Calculated properties

1. gaseous Al(N(CH3)2)2Cl: ωB97X-D3(BJ) μ 2.26 D
2. α-Al2O3 (R-3c), interstitial Cu, charge +2, spin 1/2, about Ci symmetry, nucleus: O with 4 Al at 1.84 to 2.00 Å, 4.61 Å from the atom with the most spin, mean of 4 alike: r2SCAN on HSE06 geometries e²qQ/h for ¹⁷O 2.31 MHz, site spin magnetisation (Voronoi-cell integration) 0.004 electrons